DFT results

Ge diffusion along the Σ11 (113)[1-10] symmetric tilt grain boundary in fcc Rh by r2SCAN (remark: this method missed its lab check) → migration energy of the Ge–vacancy pair on Rh sites along [1-10] 1.08 eV, migration energy of the Ge–vacancy pair on Rh sites along [33-2] 1.57 eV, Ge interstitial(cy) migration barrier along [1-10] 2.03 eV, Ge interstitial(cy) migration barrier along [33-2] 2.03 eV
interfacial diffusion of Ge at the Rh(111)/α-quartz SiO2(0001) coincidence interface with O termination, 13:4 heterointerface supercell, azimuthal angle 13.9°, misfit strain of -1.5% and -1.5% accommodated in SiO2 by r2SCAN (remark: this method missed its lab check; an idealized interface) → migration energy of the Ge–vacancy pair on Rh sites along [-101] 1.97 eV, migration energy of the Ge–vacancy pair on Rh sites along [1-21] 1.97 eV